Simulation summary

Formula  Symmetry  Case  Method  Remark  Result
Li₂PtSb  F4̄3m, cubic  neutral Pt vacancy (VPt), 32 atoms per supercell  optB88-vdW  -  DOS within ~0.4 eV of EF 0.312 states/eV per atom
InGaAlP₃  Cm, monoclinic  -  HSE06  -  calculated band gap Eg 2.27 eV
LiAg  -  (110) slab, t ≈ 13 Å, outermost Li atoms replaced with Ti  PBE  -  spin polarization near EF 20.31 %; largest on-site spin moment 0.397 μ_B
epsilon-FeSi  P2₁3, cubic  (001) surface, 20.0 Å thick layer  PBEsol  doubtful: it includes the strain energy of another functional's geometry  γ_surf 2.75 J/m²
TiNbO₄  I4̄m2, tetragonal  (100) surface, 3.9 Å thick layer  r²SCAN  -  electron work function 3.91 eV
LaCo2B2  I4/mmm  (100) surface, 7.1 Å film  PBE  doubtful: it includes the strain energy of another functional's geometry  γ_surf 2.22 J/m²
lautite (CuAsS)  -  neutral Cu antisite on the S site (CuS), 24-atom cell, μi = μi(pure element)  optB88-vdW  doubtful: it includes the strain energy of another functional's geometry  formation energy 2.89 eV
pyrite-type HAlO₂  -  P at the O position (PO), 1 out of 16  PBE  doubtful: it includes the strain energy of another functional's geometry  substitution energy 8.10 eV
Y₄P₂Se₃  P4̄3m, cubic  -  r²SCAN  doubtful: it includes the strain energy of another functional's geometry  enthalpy of formation -1.43 eV atom⁻¹
CdZn4Se5  I-4m2  (100) surface, 4.1 Å film  LDA  -  VBM depth below vacuum 5.81 eV
HfWN  P31m, trigonal  neutral Hf antisite on the W site (HfW), 27 atoms per supercell  rev-vdW-DF2  -  DOS within ~0.4 eV of EF 0.304 states/eV per atom
In₂ScAlO₆  R3, rhombohedral  -  r²SCAN  -  mean atomic volume 11.2 Å³/atom